| compound | space group | case | functional | remark | result |
|---|---|---|---|---|---|
| Sr₄SSe₃ | P4/mmm | - | DFT-PBEsol | - | enthalpy of formation -2.09 eV per atom |
| AuNi₂InSn₄ | P3̄m1 | +0.5% biaxial strain in the (11-20) plane | DFT-PBEsol | - | volume 20.4 Å³/atom |
| Pb₂Zn₂SeTe₃ | P4̄m2 | on the lattice of Cd2Zn2SeTe3 | AK13 | - | onset of the high-absorption region (α ≥ 10/μm) 1.989 eV; reflectivity at 589 nm 29.61 %; refractive index n (λ = 589 nm) 3.313; k at 589 nm 0.472; refractive index n (λ = 193 nm) 1.606; k at 193 nm 1.847 |
| Ag₃CuRu₂ | Amm2 | - | DFT (LDA) | - | DOS within ~0.2 eV of E_F 1.351 states/eV per atom; max. atomic spin moment m_s 0.006 μB |
| monoclinic Ag₂CO₃ | - | -1.5% uniaxial strain along [100] | BEEF-vdW | - | theoretical minimum direct band gap 1.304 eV |
| In3Al3As4Bi2 | Cm | - | PET-OMAD-S (machine-learned potential) | - | minimum optical phonon frequency ω_min at the Γ point (imaginary modes negative) 26.92 1/cm |
| TaW₇ | Cmmm | - | EAM (force field) | without LO-TO splitting | highest optical phonon frequency at Γ 229 1/cm |
| Cu₈Ga | I4/mmm | +2% uniaxial strain along [001] | WC | - | DOS within ~0.2 eV of E_F 0.313 states/eV per atom |
| ZnSbAs | P3m1 | - | DFT-PBEsol | - | ρ 6.897 g/cm³; avg. NN distance r_NN 2.684 Å; lattice parameter along the a axis 3.848 Å; length of lattice vector c 4.920 Å; mean distance between the zinc site and the 6 closest atoms 2.729 Å |
| FePtPd₃Ni₃ | Pmm2 | - | DFT (r2SCAN) | - | volume 13.2 Å³/atom |
| RhCo3Ni | Imm2 | - | DFT-PBEsol | - | total magnetic moment per atom 0.00 μB per atom |
| NaHCl2 | Pnnm | +4.5% uniaxial strain along [010], other dimensions held | DFT (r2SCAN) | - | hole eff. mass (directional harmonic avg.) 1.452 mₑ; strain energy 3.704 meV/atom; uniaxial tensile stress (negative in compression) 1.274 GPa |
| MgCr₂Pd₉ | I4/mmm | - | WC | not the ground state | DOS within ~0.4 eV of E_F 1.207 states/eV per atom; spin polarisation in the vicinity of the Fermi level 35.51 %; max. atomic spin moment m_s 2.881 μB |
| Fe6PtNi | Fm-3m | +2.25% biaxial strain in the (110) plane | DFT (r2SCAN) | - | DOS within ~0.2 eV of E_F 0.796 states/eV per atom; spin polarisation in the vicinity of the Fermi level -67.99 %; max. atomic spin moment m_s 2.911 μB |
| RuCoNi₂Si₈ | R3̄m | at 3 GPa | DFT-PBEsol | - | volume 13.0 Å³/atom |
| BaScSnF | P4/nmm | - | SevenNet-0 (machine-learned potential) | doubtful: it relaxed to a cell whose proportions differ from the given one's by over 8% | Voigt–Reuss–Hill shear modulus 17.02 GPa; Young's modulus E in the Hill approximation 46.22 GPa; elastic stiffness c11 69.21 GPa; elastic stiffness c12 49.66 GPa; elastic stiffness c13 45.81 GPa; elastic stiffness c33 67.13 GPa |